HSE06 ΔSCF run on epi-Si₀.₅Ge₀.₅ on (001) Si with no strain relaxation, Ge atom (bonded to 1 H at 1.68 Å and 3 Si at 2.36 to 2.38 Å; bonded to the added H; 7.5 Å into the Si0.5Ge0.5 from the other interface) at interstitial H (charge +1; 8.3 Å into the Si0.5Ge0.5 from the interface) in a stack (remark: atoms' shifts narrowly missed their lab check; one small model of the interface) finished: core-level Ge 2p binding-energy shift (relative to the mean line inside the Si0.5Ge0.5 without the defect) = 0.99 eV
PBEsol ΔSCF on r2SCAN geometries run on monoclinic ZrO2 (P21/c), Ge on Zr's site next to Nb on Zr's site, charge +1, atom: Ge with 6 O at 1.86 to 2.15 Å, part of the defect (remark: such values missed their lab check) finished: core-level Ge 2p binding-energy shift (relative to Ge on Zr's site at charge 0) = 0.14 eV
PBEsol ΔSCF on r2SCAN geometries run on 4H-SiC (P63mc), F on C's site next to Ge on Si's site, 4H polytype, charge +3, on the C site with 4 Si at 1.88 to 1.90 Å and the Si site with 4 C at 1.89 to 1.90 Å, atom: Ge with 3 C at 1.89 Å and 1 F at 2.36 Å, part of the defect (remark: such values missed their lab check) finished: core-level Ge 2p binding-energy shift (relative to Ge on Si's site at charge 0) = 1.91 eV
PBEsol ΔSCF on r2SCAN geometries run on wurtzite AlN (P63mc), Ge on Al's site next to Zr on Al's site, charge 0, atom: Ge with 3 N at 1.96 to 1.98 Å, part of the defect (remark: such values missed their lab check) finished: core-level Ge 2p binding-energy shift (relative to Ge on Al's site at charge +1) = -1.71 eV